[PET-OMat-S+D3(BJ) (machine-learned potential)] magnesium aluminum selenide (MgAl2Se4) (I-42m, no. 121): elastic constant C44 = 20.61 GPa, Poisson's ratio νH in the Hill approximation = 0.308
[PET-OMat-S (machine-learned potential)] intermetallic YPtSn (P-62m, no. 189): elastic constant C44 = 60.38 GPa, Poisson's ratio νH in the Hill approximation = 0.289, polycrystalline P-wave velocity = 4.156 km/s, isotropic aggregate VS = 2.264 km/s, θD from the mean sound velocity = 268.3 K
[PET-OMat-S (machine-learned potential)] WTiSiC3 (P3m1, no. 156): elastic constant C44 = 28.93 GPa, Poisson's ratio νH in the Hill approximation = 0.362, polycrystalline P-wave velocity = 6.343 km/s, isotropic aggregate VS = 2.953 km/s, θD from the mean sound velocity = 429.4 K
[PET-OMat-S (machine-learned potential)] hafnium nickel silicide (HfNiSi2) (P4/nmm, no. 129): elastic constant C44 = 111.3 GPa, Poisson's ratio νH in the Hill approximation = 0.245, polycrystalline P-wave velocity = 5.604 km/s, isotropic aggregate VS = 3.258 km/s, θD from the mean sound velocity = 437.1 K
[SevenNet-l3i5 (machine-learned potential)] intermetallic SrIrZn2 (P63/mmc, no. 194): elastic constant C44 = 10.35 GPa, Poisson's ratio νH in the Hill approximation = 0.394, polycrystalline P-wave velocity = 3.393 km/s, isotropic aggregate VS = 1.418 km/s, θD from the mean sound velocity = 171.0 K
[PBEsol] plutonium selenide (PuSe) (Fm-3m, no. 225): elastic constant C44 = 19.39 GPa, largest local magnetic moment (spin contribution) = 5.045 μB, Poisson's ratio νH in the Hill approximation = 0.274, polycrystalline P-wave velocity = 3.405 km/s, isotropic aggregate VS = 1.899 km/s, θD from the mean sound velocity = 218.0 K
[MACE-MPA-0 (machine-learned potential)] intermetallic La2Zr3Zn2 (R3m, no. 160): elastic constant C44 = 17.25 GPa, Poisson's ratio νH in the Hill approximation = 0.326, polycrystalline P-wave velocity = 3.589 km/s, isotropic aggregate VS = 1.825 km/s, θD from the mean sound velocity = 209.5 K
[PBEsol] NiPdSi (P-62m): elastic constant C44 = 98.71 GPa, Poisson's ratio νH in the Hill approximation = 0.398, polycrystalline P-wave velocity = 5.446 km/s, isotropic aggregate VS = 2.244 km/s, θD from the mean sound velocity = 326.4 K
[PET-OMat-S (machine-learned potential)] intermetallic Y3PdCu2 (P4/mmm, no. 123): elastic constant C44 = 32.89 GPa, Poisson's ratio νH in the Hill approximation = 0.330, polycrystalline P-wave velocity = 4.120 km/s, isotropic aggregate VS = 2.075 km/s, θD from the mean sound velocity = 250.3 K
[SevenNet-0 (machine-learned potential)] intermetallic Pd6AlSn2 (P-62m, no. 189) (remark: doubtful: it relaxed to a cell whose proportions differ from the given one's by over 8%): elastic constant C44 = 30.64 GPa, Poisson's ratio νH in the Hill approximation = 0.416, polycrystalline P-wave velocity = 4.113 km/s, isotropic aggregate VS = 1.560 km/s, θD from the mean sound velocity = 207.1 K
[MACE-MPA-0 (machine-learned potential)] LaAg2Zn2 (I4/mmm): elastic constant C44 = 20.13 GPa, Poisson's ratio νH in the Hill approximation = 0.394, polycrystalline P-wave velocity = 3.173 km/s, isotropic aggregate VS = 1.327 km/s, θD from the mean sound velocity = 161.3 K
[PET-OMat-S (machine-learned potential)] hafnium zirconium nitride (HfZrN) (P3m1, no. 156): elastic constant C44 = 53.30 GPa, Poisson's ratio νH in the Hill approximation = 0.286, polycrystalline P-wave velocity = 5.084 km/s, isotropic aggregate VS = 2.785 km/s, θD from the mean sound velocity = 367.0 K
[PET-OMat-S (machine-learned potential)] intermetallic LaAu2ZnGa (I-4m2, no. 119) (remark: doubtful: it relaxed to a cell whose proportions differ from the given one's by over 8%): elastic constant C44 = 25.91 GPa, Poisson's ratio νH in the Hill approximation = 0.415, polycrystalline P-wave velocity = 3.164 km/s, isotropic aggregate VS = 1.206 km/s, θD from the mean sound velocity = 146.4 K
[MACE-MPA-0 (machine-learned potential)] Sc2HfRu3 (P4/mmm): elastic constant C44 = 48.55 GPa, Poisson's ratio νH in the Hill approximation = 0.296, polycrystalline P-wave velocity = 5.167 km/s, isotropic aggregate VS = 2.783 km/s, θD from the mean sound velocity = 361.3 K
[SevenNet-l3i5 (machine-learned potential)] barium lanthanum yttrium oxide (Ba3La3YO9) (R3, no. 146): elastic constant C44 = 24.82 GPa, highest Γ-point phonon frequency of the simulation cell = 591.6 cm-1, ΔH_mix relative to Ba3Y4O9 (R3) and Ba3La4O9 (R3) = 15.00 meV per atom, Poisson's ratio νH in the Hill approximation = 0.328, polycrystalline P-wave velocity = 4.891 km/s, isotropic aggregate VS = 2.473 km/s
[SevenNet-0 (machine-learned potential)] intermetallic CaHfNi2 (P4/mmm, no. 123): elastic constant C44 = 18.66 GPa, Poisson's ratio νH in the Hill approximation = 0.341
[MACE-MPA-0 (machine-learned potential)] Ta2Pd18InGa3 (I4/mmm): elastic constant C44 = 86.58 GPa, highest Γ-point phonon frequency of the simulation cell = 233.1 cm-1, ΔH_mix relative to TaPd9Ga2 (I4/mmm) and TaPd9In2 (I4/mmm) = 1.697 meV per atom, Poisson's ratio νH in the Hill approximation = 0.325, polycrystalline P-wave velocity = 4.728 km/s, isotropic aggregate VS = 2.408 km/s
[PET-OMat-S (machine-learned potential)] intermetallic Pd3PtCd2 (P4/mmm, no. 123): elastic constant C44 = 70.81 GPa, Poisson's ratio νH in the Hill approximation = 0.351, polycrystalline P-wave velocity = 3.980 km/s, isotropic aggregate VS = 1.908 km/s, θD from the mean sound velocity = 249.6 K
[SevenNet-l3i5 (machine-learned potential)] intermetallic Co2Sn3 (P63/mmc, no. 194): elastic constant C44 = 38.89 GPa, Poisson's ratio νH in the Hill approximation = 0.364, polycrystalline P-wave velocity = 4.190 km/s, isotropic aggregate VS = 1.935 km/s, θD from the mean sound velocity = 243.1 K
[PET-OMAD-S (machine-learned potential)] strontium vanadium oxide (Sr5V4O15) (P-3m1, no. 164): elastic constant C44 = 43.74 GPa, highest Γ-point phonon frequency of the simulation cell = 865.6 cm-1, Poisson's ratio νH in the Hill approximation = 0.303, polycrystalline P-wave velocity = 6.283 km/s, isotropic aggregate VS = 3.340 km/s, θD from the mean sound velocity = 491.2 K
[PBEsol] intermetallic Y2RuNi (P4/mmm, no. 123): elastic constant C44 = 39.24 GPa, Poisson's ratio νH in the Hill approximation = 0.308, polycrystalline P-wave velocity = 4.783 km/s, isotropic aggregate VS = 2.521 km/s, θD from the mean sound velocity = 315.9 K
[EAM (force field)] intermetallic TaCo2Al5 (I4/mmm, no. 139) (remark: doubtful: it relaxed to a cell whose proportions differ from the given one's by over 8%): elastic constant C44 = 56.64 GPa, Poisson's ratio νH in the Hill approximation = 0.388, polycrystalline P-wave velocity = 5.208 km/s, isotropic aggregate VS = 2.227 km/s, θD from the mean sound velocity = 303.1 K
[PET-OMat-S (machine-learned potential)] intermetallic La2PdGa (P4/mmm, no. 123): elastic constant C44 = 17.63 GPa, Poisson's ratio νH in the Hill approximation = 0.345, polycrystalline P-wave velocity = 3.409 km/s, isotropic aggregate VS = 1.657 km/s, θD from the mean sound velocity = 187.2 K
[MACE-MPA-0 (machine-learned potential)] CsYMnBr6 (P312): elastic constant C44 = 5.38 GPa, Poisson's ratio νH in the Hill approximation = 0.328, polycrystalline P-wave velocity = 2.652 km/s, isotropic aggregate VS = 1.342 km/s, θD from the mean sound velocity = 128.7 K
[SevenNet-0 (machine-learned potential)] manganese aluminum silicide (MnAlSi) (I4mm, no. 107): elastic constant C44 = 89.65 GPa, Poisson's ratio νH in the Hill approximation = 0.346, polycrystalline P-wave velocity = 6.853 km/s, isotropic aggregate VS = 3.321 km/s, θD from the mean sound velocity = 481.3 K
[MACE-MPA-0+D3(BJ) (machine-learned potential)] Na3Sr3P2Sb (P-62m, no. 189): elastic constant C44 = 26.09 GPa, Poisson's ratio νH in the Hill approximation = 0.234, polycrystalline P-wave velocity = 4.558 km/s, isotropic aggregate VS = 2.686 km/s, θD from the mean sound velocity = 297.6 K
[r2SCAN] chalcopyrite MgSiAs2 (I-42d): elastic constant C44 = 47.81 GPa, Poisson's ratio νH in the Hill approximation = 0.289, polycrystalline P-wave velocity = 5.529 km/s, isotropic aggregate VS = 3.012 km/s, θD from the mean sound velocity = 349.9 K
[PET-OMat-S (machine-learned potential)] Hf2TaNi (P4/mmm): elastic constant C44 = 73.46 GPa, Poisson's ratio νH in the Hill approximation = 0.326, polycrystalline P-wave velocity = 4.023 km/s, isotropic aggregate VS = 2.046 km/s, θD from the mean sound velocity = 259.9 K
[r2SCAN] ordered Ba0.5Sr0.5O (P4/mmm, no. 123): elastic constant C44 = 42.46 GPa, Poisson's ratio νH in the Hill approximation = 0.267, polycrystalline P-wave velocity = 5.108 km/s, isotropic aggregate VS = 2.879 km/s, θD from the mean sound velocity = 355.0 K
[PET-OMat-S (machine-learned potential)] lanthanum iridium germanide (LaIr4Ge6) (I-42m, no. 121): elastic constant C44 = 63.46 GPa, Poisson's ratio νH in the Hill approximation = 0.355, polycrystalline P-wave velocity = 4.313 km/s, isotropic aggregate VS = 2.046 km/s, θD from the mean sound velocity = 258.5 K
[SevenNet-l3i5 (machine-learned potential)] Zn4Al3 (P63/m): elastic constant C44 = 9.71 GPa, Poisson's ratio νH in the Hill approximation = 0.426, polycrystalline P-wave velocity = 4.138 km/s, isotropic aggregate VS = 1.488 km/s, θD from the mean sound velocity = 199.3 K
[MACE-MPA-0 (machine-learned potential)] intermetallic Zr3Ir2PdAl3 (P-62m, no. 189): elastic constant C44 = 90.05 GPa, Poisson's ratio νH in the Hill approximation = 0.364, polycrystalline P-wave velocity = 5.008 km/s, isotropic aggregate VS = 2.313 km/s, θD from the mean sound velocity = 299.1 K